Within HSE06 ΔSCF on r2SCAN geometries, a metal with a share of the trapped electrons at an O vacancy holding one H (charge -1; with two electrons trapped on metals) in underdense amorphous InGaZnO4 of density 4.75 g/cm³ (remark: not checked against measurements; a learned potential made the glass; without the cell's charged background, about 0.2 eV higher per unit of positive charge; most sites may ionize in a larger cell; some sites aren't minima in HSE06; some sites include a lasting rearrangement of the glass; most sites are probably less stable than at charge +1) is found to have a ΔEB(In 3d) relative to the In average in the defect-free film (mean of 30 sites where the atom is In) of -0.66 eV, an In 3d binding energy minus its mean value in the defect-free film (minimum over 30 In sites) of -1.47 eV, a highest In 3d core-level shift among 30 In sites, relative to the mean In 3d binding energy of the defect-free film of 0.11 eV and an average In 3d binding energy shift of the 10 In atoms coordinated by 3 O, with respect to the In average in the defect-free film of -0.71 eV.

Within r2SCAN on r2SCAN+rVV10 geometries, a C atom (bonded to 3 H and C; one of 2 alike) of intact adsorbed AlMe2(OiPr) on pristine Cu(111) (surface coverage 0.67 nm⁻²) is found to have a ground-state QTAIM charge of C of 0.00 e, a Bader charge of C with the core hole (hole charge included) of -1.11 e and a Bader electron gain ΔN of the adsorbate in response to core ionization (overestimates the transferred charge) of 0.33.